Simulation summary

| formula | symmetry | functional | result |
|---|---|---|---|
| tau-Ti3Co20B6 | - | r2SCAN meta-GGA | rms atomic displacement of titanium per Cartesian direction at 0 K 0.042 angstrom; rms atomic displacement of cobalt per Cartesian direction at 0 K 0.037 angstrom; rms atomic displacement of boron per Cartesian direction at 0 K 0.058 angstrom |
| trigonal Li3AmSb2 | P-3m1, No. 164 | r2SCAN meta-GGA | rms atomic displacement of lithium per Cartesian direction at 0 K 0.097 angstrom; rms atomic displacement of americium per Cartesian direction at 0 K 0.033 angstrom; rms atomic displacement of antimony per Cartesian direction at 0 K 0.040 angstrom |